With DFT-HSE06, we obtain for a pair made of a substitutional yttrium impurity at the aluminum site and a vacant oxygen site in alpha-aluminum(III) oxide (space group R-3c) (charge -1, spin 1/2, about C1 symmetry, nucleus: O with 4 Al at 1.83 to 1.98 Å, 3.15 Å from the atom with the most spin) an isotropic part of the ¹⁷O hyperfine tensor of -41.1 MHz, a ¹⁷O dipolar hyperfine coupling T (A∥ = a<sub>iso</sub> + 2T) of -3.81 MHz, a ¹⁷O quadrupolar coupling constant C<sub>Q</sub> of 2.09 MHz, a quadrupole asymmetry parameter of 0.52, a site spin magnetisation (Voronoi-cell integration) of 0.035 electrons and a s-orbital spin population in the atom's PAW sphere of 0.004 electrons.